compound	space group	case	method	remark	result
a-Si3N4 surface model with NH2 and NH terminations (areal densities of 4.3 and 4.3 nm⁻², respectively)	-	band of the symmetric N-H stretch of hydrogen-bonded NH2 bonded to Si (mixed with the antisymmetric N-H stretch of weakly hydrogen-bonded NH2 bonded to Si; one mode per cell) at the reacting site before the step N-H* + SiMe3(NMe2) → N-SiMe3* + HNMe2, 1.2 nm² cell	rev-vdW-DF2	such values missed their lab check in r2SCAN+rVV10; one small patch, and a learned potential made the glass	harmonic wavenumber 3411 cm-1
ordered Hf0.5Zr0.5O2	Pc, #7	Al(Hf)–C(O) center, polar orthorhombic phase, Hf and Zr in alternate (001) planes, charge +3, at a 3-fold site of O, C1 symmetry, local vibrational mode: the highest of 3	RPBE at r2SCAN's lattice	its lab check passed, but had no case like this	harmonic wavenumber 1346 cm-1
pristine Mo(110)	-	band of the C-H stretch of CH bonded to two C and two Mo (the higher in wavenumber of 2 such; one mode per cell) at the reacting site after the step aniline → NHPh* + H* (aniline dissociates at a bond to H), 1.1 nm² cell	PBEsol	such values missed their lab check in r2SCAN+rVV10; the product may have lower forms	harmonic wavenumber 3048 cm-1
Ge(100)-(2×1), with one OH and one H on each dimer, and every OH on the same side of the row	-	band of the symmetric N-C stretch of CH3 bonded to N (3 modes per cell) at the reacting site after the step O-H* + Hf(NMe2)4 → O-Hf(NMe2)3* + HNMe2, 1.3 nm² cell	PBEsol	another conformer than in r2SCAN+rVV10; the product may have lower forms	harmonic wavenumber (intensity-weighted mean) 953 cm-1
a-HfO2 surface at a coverage of 6.7 OH/nm²	-	band of the O-H stretch of OH bonded to two Hf (one mode per cell) at the reacting site after the step O-H* + MoO2Cl2 → O-MoO2Cl* + HCl, 1.2 nm² cell	PBEsol	such values missed their lab check in r2SCAN+rVV10; one small patch, and a learned potential made the glass; the product may have lower forms	harmonic wavenumber 3702 cm-1
α-cristobalite SiO2(101) with a single-silanol density of 4.9 nm⁻²	-	band of the bend of OH bonded to Si (mixed with the Si-O stretch of OH bonded to Si; the higher in wavenumber of 2 such; one mode per cell) at the reacting site before the step O-HfCl3* + MeNH2 → O-HfCl2(NHMe)* + HCl (earlier: HfCl4 binds at O-H and loses Cl as HCl), 1.6 nm² cell	r2SCAN+rVV10	such values missed their lab check in r2SCAN+rVV10	harmonic wavenumber 912 cm-1
wurtzite GaN	-	B(Ga)–Mn(Ga) center, charge -1, C1 symmetry, local vibrational mode: the highest of 7, mainly a stretch of N-B	HSE06 at r2SCAN's lattice	-	harmonic wavenumber 830 cm-1
hexagonal La2O3	-	Al(La)–V(O) center, charge +2, at a 6-fold site of O, 4-fold site of O and a 4-fold site of O, C1 symmetry, local vibrational mode: the highest of 4	PBEsol at r2SCAN's lattice	its lab check passed, but had no case like this	harmonic wavenumber 638 cm-1
pristine Ru(0001)	-	band of the symmetric C-H stretch of CH3 bonded to three Ru (one mode per cell) at the reacting site after the step SiMe3* → SiMe2* + Me* (earlier: SiMe3(NMe2) dissociates at its bond to NMe2), 1.0 nm² cell	r2SCAN+rVV10	such values missed their lab check in r2SCAN+rVV10; the product may have lower forms	harmonic wavenumber 2788 cm-1; anharmonic wavenumber (Morse estimate) 2643 cm-1; harmonic wavenumber with D in place of H 1999 cm-1
2H-MoS2	P63/mmc	F on S's site next to O on S's site, 2H polytype, at the measured lattice, charge +1, C3v symmetry, local vibrational mode: the highest of 3, shared by the defect's F and O	RPBE	-	harmonic wavenumber 538 cm-1
Si(100)-(2×1), with one OH and one H on each dimer, and every OH on the same side of the row	-	band of the bend of OH bonded to Hf and Si (one mode per cell) at the reacting site before the step O-H* + O-HfCl3* → (O)2HfCl2* + HCl (earlier: HfCl4 binds at O-H and loses Cl as HCl), 1.2 nm² cell	rev-vdW-DF2	-	harmonic wavenumber 963 cm-1
adsorbate-free MgO(100)	-	band of the rock of CH3 bonded to Si (mixed with the antisymmetric Si-C stretch of CH3 bonded to Si; the 3rd highest in wavenumber of 3 such; one mode per cell) at the reacting site after the step SiMe3(NMe2) → SiMe3* + NMe2*, 1.4 nm² cell	rev-vdW-DF2	such values missed their lab check in r2SCAN+rVV10; the product may have lower forms	harmonic wavenumber 677 cm-1
a-InGaZnO4 surface at a coverage of 6.9 OH/nm²	-	band of the rock of CH2 bonded to C and Zn (mixed with the rock of CH3 bonded to C; one mode per cell) at the reacting site before the step O-H* + O-ZnEt* → (O)2Zn* + C2H6 (earlier: ZnEt2 binds at O-H and loses Et as C2H6), 1.2 nm² cell	rev-vdW-DF2	such values missed their lab check in r2SCAN+rVV10; one small patch, and a learned potential made the glass	harmonic wavenumber 621 cm-1
pristine Ir(111)	-	band of the symmetric C-H stretch of CH3 bonded to Ir (one mode per cell) at the reacting site before the step Me* + H* → CH4 (earlier: CH4 dissociates at a bond to H), 1.0 nm² cell	rev-vdW-DF2	such values missed their lab check in r2SCAN+rVV10	harmonic wavenumber 2930 cm-1
w-AlN	-	Ge(Al)–N(i) center, charge 0, Cs symmetry, local vibrational mode: the only one, an asymmetric N-N-Ge stretch	r2SCAN	-	harmonic wavenumber 1142 cm-1; harmonic wavenumber (¹⁵N in place of ¹⁴N at the defect's N) 1119 cm-1; harmonic wavenumber (¹⁵N in place of ¹⁴N at an N 1.48 Å from the defect's N) 1129 cm-1
OH-terminated α-Al2O3(0001) with 15.3 bridging OH nm⁻²	-	band of the Hf-Cl stretch of Cl bonded to Hf (one mode per cell) at the reacting site before the step O-H* + (O)2HfCl2* → (O)3HfCl* + HCl (earlier: HfCl4 binds at O-H and loses Cl as HCl, then the grafted group loses Cl as HCl to another O-H), 1.4 nm² cell	rev-vdW-DF2	such values missed their lab check in r2SCAN+rVV10; less sure, as it couples to atoms that were held	harmonic wavenumber 320 cm-1
OH-terminated 4H-SiC(0001) (one OH per surface Si atom)	-	band of the torsion of OH bonded to Si (mixed with the motion of the slab's own bonds; 3 modes per cell) at the reacting site before the step O-H* + HfCl4 → O-HfCl3* + HCl, 1.0 nm² cell	rev-vdW-DF2	an idealized termination; less sure, as it couples to atoms that were held	harmonic wavenumber (intensity-weighted mean) 613 cm-1
cubic Y2O3	Ia-3, #206	Zr(Y)–O(i) center, charge +1, C1 symmetry, local vibrational mode: the only one, mainly a stretch of O-O	RPBE at r2SCAN's lattice	its lab check passed, but had no case like this	harmonic wavenumber 881 cm-1
zinc-blende InP	F-43m	C on P's site next to Se on P's site, charge 0, Cs symmetry, local vibrational mode: the 3rd highest of 3, mainly a stretch of In-C	HSE06 at r2SCAN's lattice	-	harmonic wavenumber (64-site cell, one k-point) 519 cm-1